{"compound": "OH-terminated amorphous HfO₂ (6.7 OH nm⁻²)", "system": "reaction O-H* + MoCl5 → O-MoCl4* + HCl at a full inhibitor layer of ethanol (bound by EtOH + OH* → C2H5O* + H2O; 5.9 per nm²), less one molecule per cell,, 1.19 nm² surface unit cell", "method": "optB88-vdW//r2SCAN+rVV10", "remark": "not checked against measurements; one patch of a glass that a learned potential made; the separated products may be too high", "energy of the separated products relative to the separated reactants [eV]": 0.23}
{"compound": "bare β-Si3N4(0001)", "system": "reaction GaMe3 → GaMe2* + Me* (dissociative adsorption), 1.50 nm² surface cell", "method": "r2SCAN+rVV10", "remark": "not checked against measurements", "reaction energy relative to the separated reactants [eV]": -4.04}
{"compound": "dried non-crystalline SiO₂ featuring exposed, strained Si sites and free OH groups at an areal density of 1.4 nm⁻²", "system": "reaction O-H* + AsH3 → O-AsH2* + H2, 1.45 nm² surface unit cell", "method": "rev-vdW-DF2//r2SCAN+rVV10", "remark": "not checked against measurements; one patch of a glass that a learned potential made; the slab has a lower form", "reaction energy from the separated reactants to the adsorbed products [eV]": 0.14, "energy of the separated products relative to the separated reactants [eV]": 0.18, "E_des of the gaseous product [eV]": 0.03}
{"compound": "reaction Mo((CH3)3CN)2(N(CH3)2)2* → Mo(CH3C(CH2)(CH3)N)((CH3)3CN)(N(CH3)2)2* + H* on Mo(110)", "method": "optB88-vdW//rev-vdW-DF2", "remark": "this method puts whole depositions too far uphill", "reaction energy E_rxn, non-interacting separate adsorbates [eV]": -0.25}
{"compound": "amorphous WO3 with 4.1 OH per nm² (a model of tungsten's native oxide)", "system": "reaction [C2H3O2]* + HfCl4 → Cl* + [C2H3O2]HfCl3 at a full inhibitor layer of acetic acid (bound by AcOH + OH* → C2H3O2* + H2O; 3.4 per nm²), 1.46 nm² cell", "method": "optB88-vdW//r2SCAN+rVV10", "remark": "not checked against measurements; one patch of a glass that a learned potential made", "reaction energy from the separated reactants to the adsorbed products [eV]": -0.90, "energy of the separated products relative to the separated reactants [eV]": 0.02}
{"compound": "the reaction NO* → N* + O* on Al/Ni-terminated NiAl(110)", "method": "r2SCAN+rVV10//rev-vdW-DF2", "remark": "not checked against measurements", "reaction energy E_rxn, non-interacting separate adsorbates [eV]": -2.72}
{"compound": "decomposition of adsorbed RuCl₂(CO)₂ to adsorbed RuCl₂(CO) and adsorbed CO on Ru(0001) with 4.9 preadsorbed I atoms per nm²", "system": "1.02 nm² surface supercell", "method": "rev-vdW-DF2", "remark": "this method puts whole depositions too far uphill", "reaction energy E_rxn, non-interacting separate adsorbates [eV]": -1.16}
{"compound": "bond scission of adsorbed CH₂NH that gives CH₂* and NH* on the Si-terminated (111) surface of CoSi₂", "method": "r2SCAN+rVV10//rev-vdW-DF2", "remark": "not checked against measurements", "reaction energy E_rxn, non-interacting separate adsorbates [eV]": 0.39}
{"compound": "the reaction CH3O* → HCHO* + H* on N/Ti-terminated TiN(100)", "method": "rev-vdW-DF2", "remark": "not checked against measurements", "reaction energy E_rxn, non-interacting separate adsorbates [eV]": 1.33}
{"compound": "OH-terminated amorphous Al₂O₃ (7.2 OH nm⁻²)", "system": "reaction Ti(NMe2)4 → TiC8H24N4(H)* (in which the surface's O-H bond parts, with what it took from the surface in brackets; Ti(NMe2)4 = tetrakis(dimethylamido)titanium), 1.11 nm² surface unit cell", "method": "rev-vdW-DF2//r2SCAN+rVV10", "remark": "not checked against measurements; one patch of a glass that a learned potential made; the slab has a lower form", "reaction energy from the separated reactants to the adsorbed products [eV]": -1.87}
{"compound": "the reaction RhCl(PF3)* → RhCl* + PF3* on Rh(211)", "method": "rev-vdW-DF2", "remark": "this method puts whole depositions too far uphill", "reaction energy E_rxn, non-interacting separate adsorbates [eV]": -0.22}
{"compound": "stepped (0001̄) surface of 4H-SiC (bilayer step height), all other surface sites capped by H", "system": "reaction SiCl2(g) → SiCl2* (addition to dangling bonds; one Si atom bonds to the bare site) at a bare Si atom at a step's edge, H on an adjacent Si, 2.62 nm² surface cell", "method": "rev-vdW-DF2//r2SCAN+rVV10", "remark": "not checked against measurements", "reaction energy relative to the separated reactants [eV]": -1.72}
{"compound": "OH-terminated amorphous TiO₂ (4.1 OH nm⁻²)", "system": "reaction O-H* + Hf(NMe2)4 → O-Hf(NMe2)3* + HNMe2 (Hf(NMe2)4 = tetrakis(dimethylamido)hafnium) at a full inhibitor layer of acetic acid (bound by AcOH + OH* → C2H3O2* + H2O; 4.1 per nm²), less one molecule per cell,, 1.46 nm² surface unit cell", "method": "HSE06-D3(BJ)//r2SCAN+rVV10", "remark": "not checked against measurements; one patch of a glass that a learned potential made", "reaction energy from the separated reactants to the adsorbed products [eV]": -2.58, "energy of the separated products relative to the separated reactants [eV]": -1.93}
{"compound": "CH₃NC(CH₃)(O)NCH₃* → Me-amd* + O* on the Cu(111) surface", "system": "Me-amd: N,N'-dimethylacetamidinate", "method": "rev-vdW-DF2", "remark": "not checked against measurements", "reaction energy E_rxn, non-interacting separate adsorbates [eV]": -1.17}
{"compound": "the reaction C2H5* → CH3CH* + H* on Si-terminated tetragonal MoSi2(112)", "method": "RPBE//rev-vdW-DF2", "remark": "not checked against measurements", "reaction energy E_rxn, non-interacting separate adsorbates [eV]": 0.61}
{"compound": "loss of one H atom from adsorbed CH₃C(CH₃)OH to the Ir(111) surface, leaving CH₃C(CH₃)O* and H*", "method": "r2SCAN+rVV10//rev-vdW-DF2", "remark": "not checked against measurements", "reaction energy E_rxn, non-interacting separate adsorbates [eV]": -0.09}
{"compound": "dimer-reconstructed Si(100)-(2×1) surface with each dimer atom capped by one F", "system": "etch step (*Si)2GeF2 → the surface without it + GeF2(g) (GeF2 leaving; once the site has reacted with 1 F2; Ge in place of the reacting Si atom), surface unit cell of 1.18 nm²", "method": "r2SCAN+rVV10", "remark": "not checked against measurements", "E_rxn to the adsorbed product state [eV]": 1.86}
{"compound": "surface decomposition of Al(CH₃)₃Cl* to Al(CH₃)₃* + Cl* on the Al termination of Al₃Ti(110)", "method": "RPBE//rev-vdW-DF2", "remark": "this method puts whole depositions too far uphill", "reaction energy E_rxn, non-interacting separate adsorbates [eV]": -0.04}
{"compound": "H loss from Ta(NH₃)Br₃* to give Ta(NH₂)Br₃* and H* on the N-terminated (101̄1) facet of epsilon-TaN", "method": "r2SCAN+rVV10//rev-vdW-DF2", "remark": "this method puts whole depositions too far uphill", "reaction energy E_rxn, non-interacting separate adsorbates [eV]": -1.21}
{"compound": "dissociation of adsorbed CH₃OH into adsorbed CH₃O and H on the Ni/Si-terminated NiSi(111) surface", "method": "rev-vdW-DF2", "remark": "not checked against measurements", "reaction energy E_rxn, non-interacting separate adsorbates [eV]": -1.31}
{"compound": "CCCCC* → CCCC* + C* on Al-terminated γ-TiAl(110)", "method": "r2SCAN+rVV10//rev-vdW-DF2", "remark": "not checked against measurements; the slab's lower magnetic state isn't used", "reaction energy E_rxn, non-interacting separate adsorbates [eV]": 0.43}
{"compound": "CCCHCC* dissociation into CHCC* and C2* on the Al/Rh-terminated RhAl(110) surface", "method": "optB88-vdW//rev-vdW-DF2", "remark": "not checked against measurements", "reaction energy E_rxn, non-interacting separate adsorbates [eV]": 0.74}
{"compound": "W(110) with 0.9 F/nm² on the terrace", "system": "etch step *WO2 + *F → WO2F(g) (the W is an adatom, and takes F from the terrace), surface unit cell of 1.13 nm²", "method": "RPBE//r2SCAN+rVV10", "remark": "not checked against measurements", "E_rxn to the adsorbed product state [eV]": -0.20}